Formula	Symmetry	Functional	Debye temperature from elastic constants [K]
Ni3PdPt4Sn4	Cm, monoclinic	PET-OMat-S (machine-learned potential)	218.9
Ga3BP4	Pmm2	GFN1-xTB (tight binding)	422.5
Pt4Au	C2/m, monoclinic	r2SCAN	206.3
Zr2Ti2C3	C2/m	PBEsol	689.6
CaAl2Te4	P4/nbm, tetragonal	PBEsol	202.5
LaScC	Pmmn	PBEsol	246.0
AlMgZnSbO6	R3	SevenNet-l3i5+D3(BJ) (machine-learned potential)	643.3
InSbTe4	C2/m, monoclinic	PBEsol	128.0